Calculated properties

## amorphous 95.3TiO2-4.7Ta2O5 (mol%)
r2SCAN+rVV10 results
remark: a learned potential made the glass; this method failed its lab check; its conductivities tend to be low
κAF at 100 K: 0.497 W m-1 K-1
κAF at 150 K: 0.738 W m-1 K-1
κAF at 200 K: 0.916 W m-1 K-1
κAF at 250 K: 1.04 W m-1 K-1
κAF at 400 K: 1.25 W m-1 K-1
κAF at 500 K: 1.32 W m-1 K-1

## a-Al0.58Hf0.27Si0.15O0.684N0.684
r2SCAN+rVV10 results
remark: a learned potential made the glass; this method failed its lab check; its conductivities tend to be low
κAF at 100 K: 0.338 W m-1 K-1
κAF at 150 K: 0.524 W m-1 K-1
κAF at 200 K: 0.675 W m-1 K-1
κAF at 250 K: 0.791 W m-1 K-1
κAF at 400 K: 0.993 W m-1 K-1
κAF at 500 K: 1.06 W m-1 K-1

## amorphous C95H5 at 3.457 g/cm³
r2SCAN+rVV10 results
remark: a learned potential made the glass; the glass is under strong stress; this method failed its lab check; its conductivities tend to be low
κAF at 100 K: 0.486 W m-1 K-1
κAF at 150 K: 1.04 W m-1 K-1
κAF at 200 K: 1.64 W m-1 K-1
κAF at 250 K: 2.22 W m-1 K-1
κAF at 400 K: 3.53 W m-1 K-1
κAF at 500 K: 4.09 W m-1 K-1

## amorphous Al71Hf29 oxide
r2SCAN+rVV10 results
remark: a learned potential made the glass; this method failed its lab check; its conductivities tend to be low
κAF at 100 K: 0.401 W m-1 K-1
κAF at 150 K: 0.618 W m-1 K-1
κAF at 200 K: 0.794 W m-1 K-1
κAF at 250 K: 0.928 W m-1 K-1
κAF at 400 K: 1.16 W m-1 K-1
κAF at 500 K: 1.24 W m-1 K-1